First-principles data

Crystal; Symmetry; System; experiment; Functional; Remark; Result
a free-standing (-111) film of 5 cation layers cut from monoclinic (P21/c) ZrO2; -; at -3% biaxial strain, bare; -; LDA on r²SCAN+rVV10 geometries; not checked against measurements; "γ_surf (mean of both faces, relative to the equally strained crystal) 1.20 J m⁻²; energy with respect to strain-free monoclinic bulk (P21/c) 342.6 meV per cation; relative energy of the identically strained bulk counterpart (unstrained monoclinic P21/c bulk taken as zero) 30.9 meV per cation; absolute vacuum-level difference between the two surfaces 0.00 eV"
m-HfO2 (100) slab in vacuum (P21/c, 6 cation layers); -; HF uptake: 2 per 27 Å² per face; -; r²SCAN on r²SCAN+rVV10 geometries; not checked against measurements; "γ_surf (mean of both faces, relative to the crystal and free HF at 0 K) -0.84 J m⁻²; energy with respect to the bulk monoclinic (P21/c) phase and isolated HF at 0 K -237.6 meV per cation; total-energy change on adsorption per HF added to the pristine slab (negative if stabilizing) -2.381 eV"
m-Hf0.5Zr0.5O2 (-101) slab in vacuum (P21/c, 8 cation layers); -; alternating Hf and Zr planes, 1 NH3 adsorbed per 35 Å² cell on each surface; -; r²SCAN on r²SCAN+rVV10 geometries; not checked against measurements; "γ_surf (mean of both faces, relative to the crystal and free NH3 at 0 K) 1.00 J m⁻²; energy with respect to the bulk monoclinic (P21/c) phase and isolated NH3 at 0 K 273.0 meV per cation; total-energy change on adsorption per NH3 added to the pristine slab (negative if stabilizing) -1.157 eV"
cubic Al(501) slab; Fm-3m; non-reconstructed, misoriented from the (100) plane; Al (Fm-3m): mean surface energy = 0.98 J/m² (solid-vapor surface); r²SCAN+rVV10 on rescaled PBEsol geometries; not checked against measurements; γ_surf 1.32 J m⁻²
Cu; Fm-3m; (11 -1 1) surface, unreconstructed, vicinal to (100); -; DFT-PBEsol; not checked against measurements; γ_surf 1.85 J m⁻²
free-standing α-Al2O3(01-12) thin film (corundum, R-3c, 6 cation layers); -; indices defined for lattice constants 4.8, 4.8, 13.0 Å, nothing adsorbed; -; one-shot HSE06 on r²SCAN+rVV10 orbitals and geometries; not checked against measurements; "γ_surf (mean of both faces) 1.81 J m⁻²; energy relative to the bulk α (corundum, R-3c) phase 456.6 meV per cation"
Al3Sc; Pm-3m; (100) surface, outer planes as cut: AlSc/Al2/AlSc/Al2 at depths of 0.0/2.0/4.1/6.1 Å; -; RPBE//rev-vdW-DF2; not checked against measurements; γ_surf (at mid-range chemical potentials) 1.18 J m⁻²
tetragonal VAl3(213) slab; I4/mmm; outer planes as cut: Al/V/Al/Al at depths of 0.0/0.4/0.7/1.1 Å, axes: 3.8 × 3.8 × 8.3 Å; -; RPBE//rev-vdW-DF2; not checked against measurements; γ_surf (at mid-range chemical potentials) 1.73 J m⁻²
a free-standing (001) film of 6 cation layers cut from brookite (Pbca) TiO2; -; indexed on a 9.2 × 5.4 × 5.1 Å cell, with 2 × (O replaced by NH) on each face per 50 Å² cell; -; LDA on r²SCAN+rVV10 geometries; not checked against measurements; "γ_surf (mean of both faces, relative to the crystal and free NH3 and H2O at 0 K) 1.84 J m⁻²; reaction energy relative to the bare film per O replaced by NH, with NH3 consumed and H2O released (negative if favorable) 0.796 eV"